* BiSbSeTe2 (R3m): PET-MAD-S 1.6+D3(BJ) (machine-learned potential) bulk modulus 32 GPa
* Cd3ZnSe4 (Pmm2): LDA bulk modulus 59 GPa
* CuAl5 (P2/m): PET-MAD-S 1.6 (machine-learned potential) bulk modulus 94 GPa
* Mg2CdZnO4 (P3m1): LDA bulk modulus 130 GPa
* InScGaAlO6 (Cm): MACE-MPA-0 (machine-learned potential) bulk modulus 141 GPa
* ordered CdSe0.75S0.25 (P-43m): SevenNet-0 (machine-learned potential) bulk modulus 46 GPa
* ScSbSe2Te (R3m): MACE-MPA-0+D3(BJ) (machine-learned potential) bulk modulus 40 GPa
* Ti2VW3N6 (Imm2): MACE-MPA-0 (machine-learned potential) bulk modulus 361 GPa
* Fe3CoNi8 (Pmmm): MACE-MPA-0 (machine-learned potential) bulk modulus 206 GPa
* arsenic(III) iodide (R-3): r2SCAN+D3(BJ) bulk modulus 7 GPa
* ordered Si0.125Ge0.875 (P-43m): GFN1-xTB (tight binding) bulk modulus 69 GPa
* ordered In0.5Ga0.5Se0.5Te0.5 (R3m): PET-OMat-S+D3(BJ) (machine-learned potential) bulk modulus 26 GPa
* CuAu-ordered AlInAs2 (P-4m2): LDA bulk modulus 68 GPa
* K2Na4MnCl8 (I4/mmm): PET-OMat-S (machine-learned potential) bulk modulus 19 GPa
* Ru5Ni (Pmn21): GGA-PBE bulk modulus 290 GPa
* ordered In0.5Ga0.5Se (Pm): PBE+D3(BJ) bulk modulus 29 GPa
* Cr2Mo2FeCoB4 (P2/m): SevenNet-l3i5 (machine-learned potential) bulk modulus 278 GPa
* h-tungstic oxide (P6/mmm): GGA-PBEsol bulk modulus 186 GPa [experiment: WO3 (P21/c): bulk modulus 27 GPa]
* ordered Ge0.5Sn0.25Si0.25O2 (Pmmm): GGA-PBEsol bulk modulus 232 GPa
* Hf5TiC6 (C2/m): PET-MAD-S 1.6 (machine-learned potential) bulk modulus 221 GPa
* Hf4C3N (Pm-3m): PET-OMAD-S (machine-learned potential) bulk modulus 240 GPa
* Li4In3GaSe8 (R3m): MACE-MPA-0+D3(BJ) (machine-learned potential) bulk modulus 37 GPa
* NiCo2SiGe (P-6m2): PET-OMat-S (machine-learned potential) bulk modulus 182 GPa
* Cd4Zn2SeSTe4 (C2): Stillinger-Weber (force field) bulk modulus 51 GPa
* MnCoPtNi (Pmm2): SevenNet-l3i5 (machine-learned potential) bulk modulus 192 GPa
* ordered NiGe0.5Si0.5 (Pmn21): PET-OMat-S (machine-learned potential) bulk modulus 148 GPa
* Sc2InAl3N6 (P3m1): MACE-MPA-0 (machine-learned potential) bulk modulus 156 GPa
* Si5GeSn4 (Cm): MACE-MPA-0 (machine-learned potential) bulk modulus 62 GPa
* InGa3S4 (Pm): GGA-PBEsol bulk modulus 33 GPa
* K2LiP (Cmcm): GGA-PBE bulk modulus 18 GPa
* Al8PAs7 (Cm): MACE-MPA-0 (machine-learned potential) bulk modulus 86 GPa
* RhCuAl2 (C2/m): PET-MAD-S 1.6 (machine-learned potential) bulk modulus 136 GPa